Calculated properties

Calculations on gaseous SnFCl⁺ (doublet, cation of: chlorofluorotin) with ωB97X-D3(BJ) yield a distance between the tin and fluorine atoms of 1.874 Å, a distance between the tin and chlorine atoms of 2.260 Å and an angle between the Sn–Cl and Sn–F bonds of 117 deg. Calculations on F on C's site next to interstitial F in 4H-SiC (space group P63mc) (4H polytype, charge +1, spin 1/2, on the quasi-cubic site of C, about C1 symmetry, nucleus: Si with 1 F at 1.76 Å and 3 C at 1.83 to 1.85 Å, 3.64 Å from the atom with the most spin) with DD-PBE0 on HSE06 geometries (remark: probably depends on the cell's size) yield a N↑ − N↓ in the atom's Voronoi cell of 0.084 electrons. Calculations on a Ta dopant on a Si site in beta-silicon nitride (space group P6_3/m) (net spin 0 μB at charge -1 and 1 μB at charge -2) with hybrid DFT (HSE06) (remark: the spin is unsure; such energies were too low in their lab check) yield a vertical optical transition energy for electron ionization at q = -2 of 1.46 eV and a vertical photoluminescence energy for hole capture at charge -2 of 4.30 eV. Calculations on a P interstitial in InSb (indium antimonide) with HSE06 + a hydrogenic model with r²SCAN's band mass (remark: an unsure finite-size correction; a lower state may be missing; spin-orbit coupling matters here, and is left out; this method missed its lab check) yield an E(+1/0) - E_VBM of 0.36 eV and an E_CBM - E(+1/0) of 0.00 eV. With r²SCAN+rVV10, we obtain for a shorted capacitor of polar (Pca21) Hf0.5Zr0.5O2 (111) between Ru(0001) electrodes (6 cation planes thick, ordered alloy, hcp Ru strained to fit the film, abrupt single-domain model, polarization counted from cubic fluorite, with 1/2 O removed for each outermost cation at its top interface, polarized toward the top interface, at the interface that the polarization points away from) (remark: not checked against measurements) an interlayer spacing between the last cation layer of the film and the first electrode layer of 2.87 Å, a buckling of the first electrode layer of 0.15 Å, a net Bader charge on the half of the electrode adjacent to the interface of 1.17 e/nm², a ⟨q_Bader⟩ of the film's outermost O atoms of -1.24 e and a height of the film's outermost O atom relative to its last cation plane of 0.96 Å. With DFT (r2SCAN), we obtain for S substituting for Ru at the Σ7 (321)[-111] symmetric tilt grain boundary in CsCl-type RuAl (substituting on the most open Ru site, one solute atom per 1.00 nm²) (remark: not checked against measurements) an energy change on moving the solute from a substitutional site in bulk RuAl to the segregation site of -1.43 eV. With r²SCAN+SOC + Boltzmann transport, we obtain for RuSb (space group Pnma) (remark: the same calculation in r2SCAN missed its lab check; the mean free path is too short for Boltzmann transport to be reliable) an electron-phonon resistivity at 673 K along [100] of 227 micro-ohm cm, a phonon-limited electrical resistivity along b at 673 K of 80.0 micro-ohm cm, an electron-phonon resistivity at 673 K along [001] of 164 micro-ohm cm and a ρph,avg at 673 K (average over directions) of 131 micro-ohm cm. With DFT (r2SCAN), we obtain for an O atom (bonded to 3 In and 1 Zn; 3.57 Å from the defect) at interstitial H (charge +1; as a hydroxyl; nearest metals In at 2.6 Å, Zn at 2.6 Å, In at 2.7 Å, In at 3.1 Å and In at 3.2 Å) in amorphous In-Zn oxide (In:Zn = 2:1) (remark: not checked against measurements; a learned potential made the glass; includes a lasting rearrangement of the glass; without the cell's charged background, about 0.2 eV higher per unit of positive charge; with the core hole its sign may differ) an O 1s binding energy shift without final-state effects, relative to the O average in the defect-free film of 0.44 eV and an O 1s binding energy shift without final-state effects, relative to the same atom in the absence of the defect of 0.21 eV.